Simulation summary

compound; case; functional; net spin moment [Bohr magnetons per atom]
cubic perovskite calcium ruthenium trioxide; at 2.5 GPa; DFT (PBE); 0.34